Calculations on La$_3$SbO$_7$ (space group Cmcm) with HSE06 hybrid DFT yield a ΔE$_f$ of -2.99 eV/atom.

Calculations on BiSbSe$_3$ (space group R3m) with r2SCAN+rVV10 yield a ΔE$_f$ of -0.35 eV/atom.

With r2SCAN+rVV10, we obtain for a V$_{Se}$[0] center in AgZnGaSe$_3$ (space group Cm) (Se-rich) a ΔE$_f$ of 1.87 eV.

With r2SCAN+rVV10, we obtain for the GaSnF$_7$ (001) surface (space group P2$_1$) a depth of the valence band maximum below the vacuum level in semilocal DFT of 12.27 eV and a χ (semilocal DFT) of 8.20 eV.

With DFT (PBEsol), we obtain for Co3Ir2Ga4Al2 (space group P-3m1) a ΔE$_f$ of -0.46 eV/atom.

With r2SCAN meta-GGA, we obtain for the (4-3-11) surface of Li2Ga2TiGeO8 (space group R3) (remark: may be polar) a γ$_{surf}$ of 1.35 J m-2.

Calculations on Zr2C (space group R-3m) with r2SCAN+rVV10 yield a ΔE$_f$ of -0.73 eV/atom.

Calculations on Hf$_2$Zr$_7$InC$_8$Sb (space group P3m1) with r2SCAN meta-GGA yield a shear modulus G of 117 GPa and a modulus of elasticity in tension of 287 GPa.

With HSE06+D3, we obtain for LaBiO$_4$ (space group P2/c) a ΔE$_f$ of -2.05 eV/atom.

With r2SCAN meta-GGA, we obtain for the CaCu$_2$O$_2$ (100) surface (space group I4$_1$/amd) an ionization potential (IP) of 3.97 eV.

Calculations on GdMg3Mo6O15N (space group P3m1) with r2SCAN+U yield a volumetric mass density of 5.83 g/cm3 and an energy relative to the most stable decomposition products of 167 meV atom⁻¹.

With r2SCAN meta-GGA, we obtain for TlBa$_2$SbO$_6$ (space group Fm$\bar{3}$m) a computed minimum direct band gap of 0.21 eV.

With r2SCAN meta-GGA, we obtain for CrSn3Ge3Te7 (space group R3) a volumetric mass density of 6.24 g/cm3, an energy relative to the most stable decomposition products of 106 meV atom⁻¹, a cohesive energy of 3.04 eV/atom and a DOS(E$_F$) of 0.25 per eV per atom.

With r2SCAN+rVV10, we obtain for Rb2HfTe3 (space group C2/m) a ΔE$_f$ of -1.15 eV/atom.

Calculations on the PbLa$_7$GaAl$_7$O$_{24}$ (11$\bar{1}$) surface (space group P1) with r2SCAN meta-GGA yield a γ$_{surf}$ of 1.41 J m-2.

With HSE06 hybrid DFT, we obtain for TlZnOF3 (space group Pmn21) a computed minimum direct band gap of 2.02 eV and a computed band gap including spin-orbit coupling of 2.00 eV.

Calculations on Be2SnSiAs4 (space group Pc) with r2SCAN+rVV10 yield a bulk modulus of 76 GPa.

Calculations on Fe3Cd (space group P42/mcm) with r2SCAN meta-GGA yield a magnetization M of 2.04 μB/atom.

With an estimate of Ce³⁺'s light (r2SCAN+U ΔSCF and a learned potential's force constants, scaled to measurement), we obtain for LiBaMgGaSiN4 (space group I41/a) an estimated Ce³⁺ 5d→4f emission energy of 2.23 eV.

Calculations on K3Cu3W2S7 (space group P21) with r2SCAN meta-GGA yield a volumetric mass density of 3.78 g/cm3, an energy relative to the most stable decomposition products of 42 meV atom⁻¹ and a cohesive energy of 4.25 eV/atom.

Calculations on LiCa$_2$Mg$_{12}$Ni$_4$AlO$_{20}$ (space group P$\bar{1}$) with r2SCAN+U+rVV10, without spin-orbit coupling, over all directions yield a conduction-band effective mass of 2.96 m_0.

With r2SCAN meta-GGA, we obtain for ScGaS3 (space group C2/c) a bulk modulus of 73 GPa.

Calculations on PtGe4 (space group Ccce) with r2SCAN meta-GGA yield a mean formation energy of a set of vacancies of 1.14 eV.

With r2SCAN meta-GGA, we obtain for Sc$_6$HfB$_8$N$_2$Cl (space group R3m) a ΔE$_f$ of -1.28 eV/atom.